Computed values

4H-Ge, +1.5% equibiaxial strain in (10-10) by Tersoff (force field) -> strain energy E_s 5.414 meV/atom, mean in-plane stress σ_∥ (positive = tensile) 2.489 GPa
Ca3Cu2O4Cl2 (I4/mmm) by r2SCAN -> lattice parameter a 3.836 angstrom, c 21.53 angstrom, density 4.007 g/cc, mean distance to the closest neighbouring atom 2.231 angstrom, d_min(Ca–first shell) 2.465 angstrom, maximum first-shell Ca–neighbour separation r_max 2.492 angstrom; vs observed: a = 3.861 Å (powder)